Simulation summary

## Ni2FeGaN (P4/mmm)
PBEsol results
E_form: -0.25 eV/atom

## Mo4GaPbC2 (P-6m2)
r2SCAN results
E_form: 0.01 eV/atom